Computed values

Nb<sub>5</sub>Ge<sub>3</sub>B (11-20) (No. 193) by r2SCAN -> work function Φ 4.48 eV
WRh5 (P-62m) by r2SCAN -> ΔE<sub>f</sub> -0.18 eV atom⁻¹